DFT results

At the HISS level, silicon at the germanium position (Si_Ge) in Ge2 Np1 Rh2 in No. 139 (with 25% silicon) shows a N(E) within ~0.4 eV of EF of 0.305 states/eV per atom, a spin polarization around the Fermi energy of 4.91 %, a M_tot per cell of 8.66 μ_B and a highest spin moment of any atom of 3.835 μ_B.
At the r²SCAN+rVV10 level, a neutral Nb vacancy in Zr4Nb2C3N3 in C2/m (36-atom cell) shows a N(E) within ~0.4 eV of EF of 0.203 states/eV per atom.